[DFT (r2SCAN)] BeCr₄S₈Zn [F4̄3m]: heat of formation = -1.08 eV/atom
[DFT (r2SCAN)] AlF₆NaTl₂ [Fm3̄m]: heat of formation = -3.00 eV/atom
[r2SCAN+rVV10] Mo₂RbS₃W [Pm]: heat of formation = -0.87 eV/atom
[DFT (PBE)] Nd5Sb3 [P63/mcm]: heat of formation = -0.98 eV/atom
[r2SCAN+rVV10] MnN₃PZn [Cc]: heat of formation = -0.65 eV/atom
[r2SCAN+rVV10] NaGdTe2 [R-3m]: heat of formation = -1.55 eV/atom
[DFT (r2SCAN)] P₂V₄Y [P4₂/mnm]: heat of formation = -0.84 eV/atom
[DFT (PBE)] C₂Si₂Y₃ [Imma], non-spin-polarized: heat of formation = -0.61 eV/atom
[DFT (r2SCAN)] Ga₂GeMg₃Yb₃ [P6̄2m]: heat of formation = -0.52 eV/atom
[r2SCAN+rVV10] K₂S₂Sn [P2₁/m]: heat of formation = -1.00 eV/atom
[BEEF-vdW] Tc2Al5 [C2/m]: heat of formation = -0.47 eV/atom
[r2SCAN+U] LiNi₃O₄ [Cmmm]: heat of formation = -1.36 eV/atom
[DFT (PBE)] NbMoC2 [R-3m]: heat of formation = -0.19 eV/atom
[r2SCAN+rVV10] MnO₄PbSr [I4mm]: heat of formation = -2.21 eV/atom
[hybrid DFT (HSE06)] BaNiO₅Yb₂ [Immm]: heat of formation = -2.79 eV/atom
[r2SCAN+U] Mn₂NiO₆Y [Immm]: heat of formation = -2.26 eV/atom